Relaxed structures from a DFT study of these cases:
- HfCl4 adsorbed on a full inhibitor layer of butanoic acid (bound by nPrCOOH + OH* → C4H7O2* + H2O; 5.0 per nm²) on amorphous HfO2 with 6.7 OH per nm²
- the reaction [C4H7O2]* + HfCl4 → Cl* + [C4H7O2]HfCl3* at a full inhibitor layer of butanoic acid (bound by nPrCOOH + OH* → C4H7O2* + H2O; 5.0 per nm²) on amorphous HfO2 with 6.7 OH per nm²
- the reaction HfCl4 → HfCl3* + Cl* at a full inhibitor layer of butanoic acid (bound by nPrCOOH + OH* → C4H7O2* + H2O; 5.0 per nm²) on amorphous HfO2 with 6.7 OH per nm²
- the reaction O-H* + HfCl4 → O-HfCl3* + HCl at a full inhibitor layer of butanoic acid (bound by nPrCOOH + OH* → C4H7O2* + H2O; 5.0 per nm²) on amorphous HfO2 with 6.7 OH per nm²
- HfCl4 adsorbed on a full inhibitor layer of butanoic acid (bound by nPrCOOH + OH* → C4H7O2* + H2O; 5.0 per nm²), less one molecule per cell, on amorphous HfO2 with 6.7 OH per nm²
- the reaction HfCl4 → HfCl3* + Cl* at a full inhibitor layer of butanoic acid (bound by nPrCOOH + OH* → C4H7O2* + H2O; 5.0 per nm²), less one molecule per cell, on amorphous HfO2 with 6.7 OH per nm²
- the reaction O-H* + HfCl4 → O-HfCl3* + HCl at a full inhibitor layer of butanoic acid (bound by nPrCOOH + OH* → C4H7O2* + H2O; 5.0 per nm²), less one molecule per cell, on amorphous HfO2 with 6.7 OH per nm²
- the reaction [C4H7O2]* + HfCl4 → Cl* + [C4H7O2]HfCl3* at a full inhibitor layer of butanoic acid (bound by nPrCOOH + OH* → C4H7O2* + H2O; 5.0 per nm²), less one molecule per cell, on amorphous HfO2 with 6.7 OH per nm²

They can include metastable forms and reference structures, such as a clean host or a free molecule. Learned potentials proposed many of the starting structures, and made any amorphous part.

A slab (C24H50Hf28O69), relaxed in r2SCAN+rVV10 with the first 49 atoms held:
171
Lattice="11.0452 0 0 -0.3012 10.8186 0 0 0 30" pbc="T T F"
H 3.936 6.808 6
O 4.147 7.473 6.655
H 0.503 1.544 7.021
H 2.618 3.776 7.005
O 1.034 0.885 7.479
O 1.971 3.436 7.627
H 6.892 8.544 7.691
O 1.544 9.102 7.87
O 9.528 8.735 8.066
Hf 3.057 7.979 8.209
H 4.377 10.627 8.22
O 2.018 6.307 8.3
O 4.565 9.685 8.312
O 6.901 8.257 8.61
Hf -0.088 9.996 8.559
O 10.165 4.413 8.75
Hf 2.333 1.742 8.914
O 4.261 1.958 8.916
Hf 1.026 4.792 8.981
H 6.879 6.044 8.958
O 9.872 0.572 9.287
O 6.962 5.309 9.578
O 7.571 2.533 9.751
Hf 8.725 8.243 9.782
O 1.72 0.124 9.932
Hf 5.617 9.168 10.042
O 1.548 3.061 10.13
Hf 8.717 4.309 10.109
O 3.958 7.954 10.117
Hf 5.618 2.347 10.356
O 9.403 6.454 10.389
O 10.53 9.066 10.431
O 5.564 0.263 10.567
Hf 8.797 1.012 10.78
O 7.66 9.826 10.836
O 0.983 5.385 10.872
O 5.046 4.194 10.951
O 6.887 7.56 10.973
O 9.74 2.813 11.216
Hf 6.206 5.764 11.69
O 1.466 8.172 11.661
Hf 0.733 10.249 11.7
Hf -0.152 6.857 11.828
Hf 0.517 3.438 11.92
O 7.726 4.499 11.956
O 4.279 2.079 12.061
O 6.846 1.814 12.203
Hf 3.387 7.977 12.179
O 5.192 9.052 12.168
O 10.004 0.183 12.213
O 1.032 1.509 12.37
O 4.171 6.123 12.379
O 10.274 5.027 12.561
O 2.816 10.175 12.568
Hf 5.191 0.314 12.692
O 9.374 8.114 12.738
Hf 4.04 3.948 12.797
Hf 7.343 8.694 12.782
O 2.079 4.062 13.247
O 6.772 6.846 13.478
Hf 7.504 3.144 13.561
O 5.789 4.296 13.618
O 6.641 10.43 13.613
O 0.42 9.927 13.682
O 0.397 6.861 13.868
Hf 10.741 1.051 13.963
O 8.831 1.694 14.204
O -0.079 3.127 14.185
O 2.93 8.149 14.276
Hf 10.269 5.128 14.531
O 4.296 0.309 14.611
Hf 10.078 8.614 14.68
Hf 2.203 10.064 14.69
O 8.332 4.691 14.771
O 6.483 1.911 14.892
O 7.922 8.699 14.874
O 3.812 3.065 14.965
O 1.528 1.202 15.151
Hf 1.81 3.235 15.165
H 5.864 4.664 15.158
Hf 7.923 0.166 15.311
O 9.614 10.52 15.329
Hf 7.486 6.62 15.393
O 9.526 6.809 15.508
Hf 1.715 6.922 15.481
O 0.854 5.01 15.722
H 5.145 8.118 15.661
O 3.403 5.925 15.789
O 0.795 8.697 15.773
Hf 4.89 1.689 15.943
O 6.135 5.032 16.059
O 5.674 7.591 16.275
O 5.763 10.599 16.532
O 2.759 9.995 16.814
O 8.192 1.591 16.927
H 9.869 3.453 17.084
Hf 4.711 5.937 17.16
O 2.026 3.218 17.323
O 7.596 9.836 17.422
O 6.195 2.396 17.534
O 7.899 6.759 17.533
C 6.376 10.04 17.534
C 7.467 2.402 17.553
O 1.433 6.959 17.649
C 3.028 0.045 17.724
O 3.719 1.108 17.681
H 0.5 0.782 17.831
H 0.169 9.856 17.763
O 3.917 4.171 18.003
H 7.712 4.398 18.064
C 9.668 3.476 18.161
C 2.805 3.6 18.229
H 9.913 5.616 18.341
C 8.162 3.452 18.365
C 0.35 10.699 18.434
H 10.114 2.557 18.553
H 0.341 4.706 18.558
C 7.307 6.754 18.643
O 3.469 7.034 18.552
C 2.199 7.055 18.633
H 4.561 9.694 18.585
C 10.321 4.7 18.772
O 6.147 6.274 18.811
C 5.627 9.742 18.795
C 1.816 10.65 18.897
H 5.92 8.757 19.156
H 9.392 10.718 19.222
H 2.036 9.671 19.329
H 7.889 3.312 19.418
H 5.977 0.967 19.48
H 8.136 8.433 19.546
C 10.417 10.69 19.598
H 2.319 0.59 19.655
H 1.6 2.675 19.71
C 2.425 3.39 19.667
H 9.058 6.987 19.795
C 8.034 7.371 19.805
H 10.176 4.726 19.859
H 0.84 8.002 19.938
C 5.932 10.796 19.867
H 2.025 4.346 20.028
C 1.567 7.186 19.997
H 4.065 2.087 20.135
H 0.953 6.29 20.145
H 7.01 10.8 20.059
H 10.524 9.79 20.212
H 10.866 0.735 20.256
H 4.356 3.766 20.521
C 3.597 2.981 20.555
H 3.175 8.247 20.942
H 4.088 10.57 20.984
C 2.54 7.38 21.147
H 6.335 7.493 21.11
H 3.221 6.524 21.195
C 7.384 7.189 21.165
C 5.167 10.531 21.156
H 7.37 6.126 21.423
H 5.402 9.546 21.564
H 5.708 0.457 21.917
H 2.411 1.922 22.033
C 3.147 2.73 21.986
H 8.094 9.056 22.009
C 8.112 7.987 22.239
H 9.161 7.687 22.309
H 2.682 3.622 22.415
H 1.154 8.434 22.44
C 1.813 7.562 22.471
H 3.986 2.451 22.624
H 1.193 6.692 22.704
H 7.659 7.848 23.222
H 2.513 7.702 23.296

A slab (C24H50Hf28O69), relaxed in r2SCAN+rVV10 with the first 49 atoms held:
171
Lattice="11.0452 0 0 -0.3012 10.8186 0 0 0 30" pbc="T T F"
H 3.936 6.808 6
O 4.147 7.473 6.655
H 0.503 1.544 7.021
H 2.618 3.776 7.005
O 1.034 0.885 7.479
O 1.971 3.436 7.627
H 6.892 8.544 7.691
O 1.544 9.102 7.87
O 9.528 8.735 8.066
Hf 3.057 7.979 8.209
H 4.377 10.627 8.22
O 2.018 6.307 8.3
O 4.565 9.685 8.312
O 6.901 8.257 8.61
Hf -0.088 9.996 8.559
O 10.165 4.413 8.75
Hf 2.333 1.742 8.914
O 4.261 1.958 8.916
Hf 1.026 4.792 8.981
H 6.879 6.044 8.958
O 9.872 0.572 9.287
O 6.962 5.309 9.578
O 7.571 2.533 9.751
Hf 8.725 8.243 9.782
O 1.72 0.124 9.932
Hf 5.617 9.168 10.042
O 1.548 3.061 10.13
Hf 8.717 4.309 10.109
O 3.958 7.954 10.117
Hf 5.618 2.347 10.356
O 9.403 6.454 10.389
O 10.53 9.066 10.431
O 5.564 0.263 10.567
Hf 8.797 1.012 10.78
O 7.66 9.826 10.836
O 0.983 5.385 10.872
O 5.046 4.194 10.951
O 6.887 7.56 10.973
O 9.74 2.813 11.216
Hf 6.206 5.764 11.69
O 1.466 8.172 11.661
Hf 0.733 10.249 11.7
Hf -0.152 6.857 11.828
Hf 0.517 3.438 11.92
O 7.726 4.499 11.956
O 4.279 2.079 12.061
O 6.846 1.814 12.203
Hf 3.387 7.977 12.179
O 5.192 9.052 12.168
O 10.002 0.184 12.213
O 1.031 1.509 12.37
O 4.172 6.123 12.38
O 10.274 5.028 12.563
O 2.815 10.174 12.568
Hf 5.193 0.315 12.691
O 9.374 8.114 12.738
Hf 4.043 3.947 12.799
Hf 7.343 8.694 12.781
O 2.081 4.063 13.247
O 6.774 6.846 13.479
Hf 7.504 3.144 13.562
O 5.791 4.299 13.62
O 6.642 10.43 13.61
O 0.42 9.927 13.681
O 0.394 6.862 13.87
Hf 10.74 1.052 13.962
O 8.831 1.695 14.205
O -0.079 3.128 14.184
O 2.931 8.147 14.276
Hf 10.267 5.129 14.533
O 4.296 0.311 14.608
Hf 10.077 8.614 14.679
Hf 2.203 10.065 14.687
O 8.33 4.694 14.773
O 6.482 1.912 14.893
O 7.922 8.699 14.872
O 3.816 3.062 14.961
O 1.529 1.202 15.149
Hf 1.813 3.236 15.161
H 5.867 4.661 15.18
Hf 7.923 0.162 15.31
O 9.615 10.518 15.328
Hf 7.483 6.623 15.394
O 9.523 6.811 15.515
Hf 1.714 6.924 15.482
H 5.133 8.109 15.642
O 0.855 5.01 15.721
O 3.399 5.927 15.804
O 0.796 8.7 15.771
Hf 4.891 1.686 15.943
O 6.139 5.038 16.074
O 5.667 7.597 16.264
O 5.763 10.598 16.524
O 2.768 9.994 16.807
O 8.189 1.573 16.926
H 9.857 3.433 17.019
Hf 4.711 5.952 17.172
O 2.052 3.217 17.312
O 7.593 9.82 17.41
O 6.202 2.4 17.534
C 7.473 2.395 17.548
C 6.374 10.024 17.521
O 7.883 6.749 17.552
C 3.031 0.039 17.723
O 3.725 1.1 17.69
O 1.416 6.967 17.651
H 0.173 9.884 17.704
H 0.511 0.806 17.82
O 3.936 4.172 18.01
H 7.742 4.39 18.046
C 9.692 3.448 18.102
C 2.823 3.597 18.226
C 8.19 3.443 18.346
H 9.963 5.583 18.331
H 0.392 4.657 18.417
C 0.346 10.707 18.4
H 10.13 2.517 18.471
H 4.56 9.595 18.541
C 2.18 7.045 18.636
O 3.451 7.027 18.555
C 10.39 4.651 18.703
C 7.329 6.665 18.677
O 6.127 6.297 18.839
C 5.618 9.71 18.771
C 1.805 10.64 18.884
H 9.372 10.707 19.145
H 5.965 8.752 19.155
H 2.011 9.652 19.304
H 5.849 0.951 19.407
H 7.94 3.307 19.405
C 10.389 10.668 19.543
H 9.089 7.435 19.57
H 2.304 0.568 19.654
H 1.61 2.658 19.689
C 2.427 3.383 19.659
H 10.32 4.644 19.797
C 5.838 10.804 19.825
C 8.179 6.929 19.895
H 7.211 0.048 20.048
H 2.01 4.334 20.012
C 1.553 7.156 20.003
H 0.864 8.007 19.973
H 0.899 6.286 20.124
H 10.481 9.749 20.131
H 10.826 0.691 20.231
H 4.059 2.085 20.162
H 8.48 5.932 20.242
H 4.349 3.769 20.532
C 3.588 2.985 20.565
H 7.364 8.71 20.771
H 3.974 10.528 20.895
H 3.216 8.113 20.959
C 7.514 7.665 21.05
C 5.049 10.532 21.098
H 3.173 6.386 21.18
H 6.526 7.235 21.234
C 2.538 7.277 21.153
H 5.307 9.563 21.531
H 5.541 0.481 21.85
H 2.387 1.938 22.04
C 3.119 2.749 21.993
H 9.363 8.019 22.129
C 8.369 7.602 22.31
H 2.646 3.645 22.405
C 1.83 7.47 22.487
H 1.229 8.383 22.481
H 3.951 2.483 22.646
H 8.501 6.569 22.642
H 1.158 6.636 22.704
H 7.916 8.164 23.128
H 2.544 7.547 23.309

A slab (C24Cl4H50Hf29O69), relaxed in r2SCAN+rVV10 with the first 49 atoms held:
176
Lattice="11.0452 0 0 -0.3012 10.8186 0 0 0 32.5" pbc="T T F"
H 3.936 6.808 6
O 4.147 7.473 6.655
H 0.503 1.544 7.021
H 2.618 3.776 7.005
O 1.034 0.885 7.479
O 1.971 3.436 7.627
H 6.892 8.544 7.691
O 1.544 9.102 7.869
O 9.528 8.735 8.066
Hf 3.057 7.979 8.209
H 4.377 10.627 8.22
O 2.018 6.307 8.3
O 4.565 9.685 8.312
O 6.901 8.257 8.61
Hf -0.088 9.996 8.559
O 10.165 4.413 8.75
Hf 2.333 1.742 8.914
O 4.261 1.958 8.916
Hf 1.026 4.792 8.981
H 6.879 6.044 8.958
O 9.872 0.572 9.287
O 6.962 5.309 9.578
O 7.571 2.533 9.751
Hf 8.725 8.243 9.782
O 1.72 0.124 9.932
Hf 5.617 9.168 10.042
O 1.548 3.061 10.13
Hf 8.717 4.309 10.109
O 3.958 7.954 10.117
Hf 5.618 2.347 10.356
O 9.403 6.454 10.389
O 10.53 9.066 10.431
O 5.564 0.263 10.567
Hf 8.797 1.012 10.78
O 7.66 9.826 10.836
O 0.983 5.385 10.872
O 5.046 4.194 10.951
O 6.887 7.56 10.973
O 9.74 2.813 11.216
Hf 6.206 5.764 11.69
O 1.466 8.172 11.661
Hf 0.733 10.249 11.7
Hf -0.152 6.857 11.828
Hf 0.517 3.438 11.92
O 7.726 4.499 11.956
O 4.279 2.079 12.061
O 6.846 1.814 12.203
Hf 3.387 7.977 12.179
O 5.192 9.052 12.168
O 10.007 0.18 12.205
O 1.031 1.512 12.368
O 4.174 6.135 12.377
O 10.271 5.033 12.584
O 2.813 10.178 12.572
Hf 5.195 0.321 12.686
O 9.372 8.116 12.744
Hf 4.056 3.954 12.801
Hf 7.345 8.687 12.783
O 2.08 4.07 13.236
O 6.806 6.833 13.513
Hf 7.471 3.177 13.558
O 5.797 4.33 13.582
O 6.645 10.423 13.594
O 0.417 9.921 13.679
O 0.371 6.872 13.885
Hf 10.731 1.053 13.95
O 8.83 1.707 14.184
O -0.082 3.13 14.186
O 2.924 8.146 14.273
O 4.291 0.326 14.606
Hf 10.263 5.122 14.553
Hf 10.073 8.611 14.685
Hf 2.199 10.076 14.684
O 8.305 4.689 14.831
O 6.484 1.898 14.865
O 3.817 3.075 14.93
O 7.915 8.696 14.884
O 1.529 1.194 15.134
Hf 1.815 3.225 15.137
Hf 7.926 0.17 15.278
O 9.615 10.519 15.309
Hf 7.482 6.613 15.42
Hf 1.721 6.945 15.474
O 9.505 6.803 15.551
O 0.897 5.018 15.688
O 0.794 8.702 15.774
Hf 4.893 1.715 15.916
O 3.435 5.994 15.906
H 5.27 8.249 15.866
O 5.734 7.575 16.379
O 5.758 10.618 16.509
O 6.328 5.208 16.563
H 9.828 3.637 16.747
H 6.498 4.261 16.668
O 2.76 10.015 16.811
O 8.238 1.553 16.89
O 2.087 3.155 17.284
Hf 4.636 6.062 17.328
O 6.315 2.567 17.414
O 7.619 9.892 17.351
C 7.59 2.438 17.484
C 6.399 10.062 17.499
H 0.588 0.74 17.556
O 1.335 6.981 17.628
C 3.064 0.077 17.712
O 3.819 1.099 17.668
C 9.828 3.511 17.837
O 8.069 7.037 17.829
O 3.958 4.165 17.92
H 0.084 9.873 17.932
H 10.34 2.563 18.008
C 2.842 3.604 18.182
H 0.556 4.66 18.196
H 10.149 5.611 18.203
C 8.381 3.406 18.296
H 7.884 4.374 18.289
C 0.663 0.016 18.372
C 10.564 4.653 18.504
O 3.354 7.262 18.508
H 4.629 9.534 18.547
C 2.077 7.193 18.607
C 5.681 9.719 18.761
C 1.819 10.776 18.864
C 8.329 7.091 19.027
H 9.736 0.423 19.158
H 6.102 8.793 19.158
H 8.443 9.205 19.163
H 8.34 3.057 19.335
H 5.765 0.965 19.367
H 2.014 9.834 19.382
C 10.772 0.406 19.502
H 2.316 0.766 19.566
C 2.45 3.502 19.625
H 10.505 4.573 19.592
H 1.525 2.93 19.706
C 8.754 8.345 19.75
H 9.849 8.335 19.734
C 6.14 0.03 19.79
O 8.3 6.031 19.793
H -0.034 1.398 19.896
H 0.802 8.267 19.862
H 7.206 0.184 19.983
H 2.218 4.525 19.953
Cl 5.447 5.995 20.044
C 1.439 7.38 19.956
H 0.733 6.553 20.097
H 3.798 1.933 20.227
H 10.543 10.525 20.336
H 4.462 3.538 20.353
C 3.558 2.957 20.523
H 3.165 8.246 20.896
H 4.028 10.473 20.918
C 2.379 7.527 21.141
C 5.106 10.538 21.087
H 7.158 8.271 21.184
C 8.249 8.382 21.189
H 2.898 6.582 21.32
Cl 6.916 3.094 21.537
Hf 7.45 5.374 21.484
H 5.427 9.586 21.517
H 8.294 10.537 21.53
H 8.673 7.527 21.734
H 5.581 0.501 21.828
C 3.164 3.011 21.99
C 8.617 9.611 22.008
H 2.234 2.468 22.179
H 1.169 8.947 22.245
H 9.695 9.669 22.163
H 3.018 4.044 22.316
Cl 9.607 5.099 22.446
C 1.627 7.963 22.39
H 3.943 2.576 22.618
H 0.83 7.259 22.64
H 8.145 9.557 22.989
H 2.296 8.033 23.249
Cl 6.372 6.357 23.319

A slab (C20Cl4H44Hf29O68), relaxed in r2SCAN+rVV10 with the first 49 atoms held:
165
Lattice="11.0452 0 0 -0.3012 10.8186 0 0 0 30" pbc="T T F"
H 3.936 6.808 6
O 4.147 7.473 6.655
H 0.503 1.544 7.021
H 2.618 3.776 7.005
O 1.034 0.885 7.479
O 1.971 3.436 7.627
H 6.892 8.544 7.691
O 1.544 9.102 7.87
O 9.528 8.735 8.066
Hf 3.057 7.979 8.209
H 4.377 10.627 8.22
O 2.018 6.307 8.3
O 4.565 9.685 8.312
O 6.901 8.257 8.61
Hf -0.088 9.996 8.559
O 10.165 4.413 8.75
Hf 2.333 1.742 8.914
O 4.261 1.958 8.916
Hf 1.026 4.792 8.981
H 6.879 6.044 8.958
O 9.872 0.572 9.287
O 6.962 5.309 9.578
O 7.571 2.533 9.751
Hf 8.725 8.243 9.782
O 1.72 0.124 9.932
Hf 5.617 9.168 10.042
O 1.548 3.061 10.13
Hf 8.717 4.309 10.109
O 3.958 7.954 10.117
Hf 5.618 2.347 10.356
O 9.403 6.454 10.389
O 10.53 9.066 10.431
O 5.564 0.263 10.567
Hf 8.797 1.012 10.78
O 7.66 9.826 10.836
O 0.983 5.385 10.872
O 5.046 4.194 10.951
O 6.887 7.56 10.973
O 9.74 2.813 11.216
Hf 6.206 5.764 11.69
O 1.466 8.172 11.661
Hf 0.733 10.249 11.7
Hf -0.152 6.857 11.828
Hf 0.517 3.438 11.92
O 7.726 4.499 11.956
O 4.279 2.079 12.061
O 6.846 1.814 12.203
Hf 3.387 7.977 12.179
O 5.192 9.052 12.168
O 10.007 0.2 12.229
O 1.031 1.514 12.375
O 4.175 6.128 12.37
O 10.275 5.022 12.576
O 2.792 10.177 12.577
Hf 5.221 0.319 12.685
Hf 4.033 3.948 12.797
O 9.375 8.123 12.753
Hf 7.355 8.697 12.783
O 2.067 4.091 13.223
O 6.788 6.843 13.455
Hf 7.501 3.148 13.562
O 5.789 4.294 13.602
O 6.675 10.443 13.611
O 0.417 9.914 13.702
O 0.365 6.866 13.868
Hf 10.777 1.071 13.989
O 8.854 1.725 14.23
O -0.043 3.15 14.239
O 2.943 8.118 14.248
O 4.343 0.19 14.602
Hf 10.227 5.138 14.556
Hf 10.071 8.599 14.708
Hf 2.196 10.073 14.68
O 8.294 4.686 14.794
O 6.467 1.886 14.873
O 3.825 2.934 14.875
O 7.908 8.711 14.891
O 1.589 1.219 15.135
H 5.809 4.689 15.083
Hf 1.855 3.358 15.17
Hf 7.94 0.205 15.316
O 9.624 10.529 15.344
Hf 7.427 6.628 15.387
Hf 1.781 6.872 15.391
O 3.259 5.417 15.454
O 9.468 6.813 15.529
H 5.221 8.413 15.74
O 0.753 5.075 15.819
O 0.803 8.604 15.822
Hf 4.862 1.618 15.904
O 6.016 5.092 15.991
O 5.556 7.58 16.088
O 5.785 10.579 16.558
O 2.795 10.001 16.82
Hf 4.451 5.982 16.897
O 8.128 1.691 16.963
O 2.88 7.329 17.204
O 2.039 3.245 17.307
H 2.818 8.297 17.312
O 7.648 9.874 17.437
O 6.08 2.434 17.491
O 7.71 6.653 17.545
H 0.149 10.131 17.532
C 7.349 2.451 17.595
C 6.425 10.038 17.555
C 3.017 0.054 17.744
O 3.683 1.121 17.71
H 0.547 1.01 17.944
H 8.404 4.229 17.985
O 3.619 4.535 18.205
C 2.64 3.733 18.296
C 0.627 0.001 18.361
C 7.958 3.417 18.574
O 5.793 6.263 18.627
C 7.021 6.576 18.594
H 4.629 9.521 18.571
H 9.812 2.37 18.789
C 5.681 9.692 18.806
C 1.765 10.606 18.868
H 9.334 10.745 19.033
H 7.156 3.85 19.177
H 6.086 8.764 19.205
H 1.879 9.56 19.176
Cl 0.248 7.006 19.256
H 5.791 0.929 19.437
C 9.024 2.753 19.44
C 10.332 10.609 19.449
H 1.448 2.555 19.598
H 2.292 0.432 19.719
C 2.196 3.347 19.677
H 8.184 7.881 19.747
H 10.384 9.596 19.848
H 8.586 1.881 19.935
H 8.611 6.208 19.906
C 7.749 6.881 19.877
C 5.827 10.798 19.86
H 10.12 4.527 20.011
H 7.192 0.091 20.096
H 3.901 2.122 20.111
H 1.685 4.219 20.105
H 10.768 0.486 20.283
C 9.61 3.685 20.485
C 3.357 2.944 20.586
H 4.057 3.779 20.654
H 3.974 10.374 20.907
Cl 3.494 6.734 20.979
H 10.339 3.168 21.112
H 8.836 4.089 21.144
H 6.086 7.458 21.097
C 5.041 10.479 21.123
C 6.945 6.787 21.158
H 6.527 5.78 21.256
Hf 1.271 7.171 21.308
H 5.378 9.545 21.579
H 5.453 0.454 21.864
H 2.175 1.69 21.909
C 2.869 2.533 21.967
H 8.2 8.147 22.289
Cl 1.064 9.258 22.272
C 7.79 7.136 22.374
H 2.347 3.356 22.461
H 8.631 6.446 22.48
H 3.7 2.232 22.608
Cl 0.429 5.601 22.771
H 7.207 7.091 23.295

A slab (C20Cl4H44Hf29O68), relaxed in r2SCAN+rVV10 with the first 49 atoms held:
165
Lattice="11.0452 0 0 -0.3012 10.8186 0 0 0 30" pbc="T T F"
H 3.936 6.808 6
O 4.147 7.473 6.655
H 0.503 1.544 7.021
H 2.618 3.776 7.005
O 1.034 0.885 7.479
O 1.971 3.436 7.627
H 6.892 8.544 7.691
O 1.544 9.102 7.87
O 9.528 8.735 8.066
Hf 3.057 7.979 8.209
H 4.377 10.627 8.22
O 2.018 6.307 8.3
O 4.565 9.685 8.312
O 6.901 8.257 8.61
Hf -0.088 9.996 8.559
O 10.165 4.413 8.75
Hf 2.333 1.742 8.914
O 4.261 1.958 8.916
Hf 1.026 4.792 8.981
H 6.879 6.044 8.958
O 9.872 0.572 9.287
O 6.962 5.309 9.578
O 7.571 2.533 9.751
Hf 8.725 8.243 9.782
O 1.72 0.124 9.932
Hf 5.617 9.168 10.042
O 1.548 3.061 10.13
Hf 8.717 4.309 10.109
O 3.958 7.954 10.117
Hf 5.618 2.347 10.356
O 9.403 6.454 10.389
O 10.53 9.066 10.431
O 5.564 0.263 10.567
Hf 8.797 1.012 10.78
O 7.66 9.826 10.836
O 0.983 5.385 10.872
O 5.046 4.194 10.951
O 6.887 7.56 10.973
O 9.74 2.813 11.216
Hf 6.206 5.764 11.69
O 1.466 8.172 11.661
Hf 0.733 10.249 11.7
Hf -0.152 6.857 11.828
Hf 0.517 3.438 11.92
O 7.726 4.499 11.956
O 4.279 2.079 12.061
O 6.846 1.814 12.203
Hf 3.387 7.977 12.179
O 5.192 9.052 12.168
O 10.006 0.2 12.228
O 1.031 1.514 12.375
O 4.175 6.127 12.368
O 10.274 5.022 12.575
O 2.791 10.176 12.575
Hf 5.224 0.321 12.685
Hf 4.033 3.948 12.797
O 9.375 8.122 12.753
Hf 7.355 8.697 12.783
O 2.067 4.092 13.223
O 6.788 6.842 13.454
Hf 7.501 3.149 13.563
O 5.788 4.293 13.602
O 6.677 10.443 13.61
O 0.416 9.913 13.701
O 0.366 6.865 13.867
Hf 10.777 1.071 13.989
O 8.853 1.726 14.231
O -0.044 3.15 14.237
O 2.943 8.117 14.247
O 4.343 0.188 14.6
Hf 10.226 5.138 14.555
Hf 10.07 8.599 14.709
Hf 2.196 10.073 14.678
O 8.293 4.685 14.794
O 6.463 1.884 14.871
O 3.824 2.933 14.875
O 7.907 8.711 14.892
O 1.588 1.217 15.134
H 5.806 4.686 15.089
Hf 1.855 3.359 15.169
Hf 7.939 0.204 15.316
O 9.624 10.529 15.343
Hf 7.426 6.627 15.387
Hf 1.782 6.872 15.39
O 3.26 5.414 15.46
O 9.468 6.813 15.526
O 0.753 5.074 15.817
H 5.225 8.417 15.756
O 0.802 8.602 15.822
Hf 4.86 1.615 15.904
O 6.016 5.089 15.995
O 5.555 7.577 16.09
O 5.786 10.577 16.558
O 2.797 10 16.817
Hf 4.451 5.979 16.903
O 8.125 1.691 16.961
O 2.88 7.329 17.205
O 2.044 3.246 17.302
H 2.82 8.297 17.313
O 7.649 9.875 17.442
O 6.077 2.431 17.491
O 7.712 6.651 17.541
H 0.143 10.131 17.534
C 7.346 2.448 17.595
C 6.426 10.04 17.559
C 3.017 0.049 17.744
O 3.68 1.118 17.713
H 0.549 1.008 17.954
H 8.403 4.224 17.988
O 3.614 4.536 18.216
C 2.637 3.73 18.296
C 0.326 10.815 18.365
C 7.954 3.413 18.576
O 5.798 6.264 18.63
C 7.026 6.576 18.593
H 4.627 9.53 18.572
H 9.804 2.358 18.795
C 5.679 9.695 18.809
C 1.766 10.593 18.867
H 9.336 10.744 19.048
H 7.152 3.847 19.177
H 6.079 8.764 19.206
H 1.878 9.545 19.165
Cl 0.257 7.01 19.266
H 5.808 0.933 19.446
C 9.016 2.746 19.445
C 10.336 10.601 19.457
H 1.456 2.522 19.576
H 2.294 0.411 19.724
C 2.185 3.329 19.671
H 8.199 7.886 19.728
H 10.387 9.585 19.849
H 8.575 1.878 19.942
H 8.624 6.214 19.894
C 7.762 6.889 19.869
C 5.829 10.796 19.867
H 10.118 4.519 20.011
H 7.192 0.075 20.115
H 3.927 2.16 20.114
H 1.645 4.187 20.094
H 10.779 0.471 20.295
C 9.606 3.679 20.487
C 3.338 2.945 20.597
H 4.003 3.805 20.709
H 3.957 10.401 20.893
Cl 3.513 6.723 20.974
H 10.333 3.161 21.115
H 8.833 4.087 21.146
H 6.116 7.476 21.109
C 5.024 10.482 21.121
C 6.975 6.804 21.16
H 6.559 5.798 21.27
Hf 1.292 7.167 21.314
H 5.336 9.537 21.571
H 5.444 0.449 21.869
H 2.195 1.592 21.853
C 2.832 2.475 21.953
H 8.253 8.167 22.262
Cl 1.101 9.256 22.277
H 2.242 3.252 22.445
C 7.841 7.158 22.361
H 8.68 6.464 22.457
H 3.657 2.211 22.616
Cl 0.455 5.593 22.777
H 7.273 7.121 23.292
